Simulation summary

Ga3 Ge1 Pt12 (space group P4/mmm, No. 123) by r2SCAN => PDOS(EF) of platinum 5d orbitals per eV per atom of Pt 0.70, PDOS(EF) of gallium 4s orbitals per eV per atom of Ga 0.011, PDOS(EF) of gallium 4p orbitals per eV per atom of Ga 0.013, PDOS(EF) of germanium 4s orbitals per eV per atom of Ge 0.001, PDOS(EF) of germanium 4p orbitals per eV per atom of Ge 0.016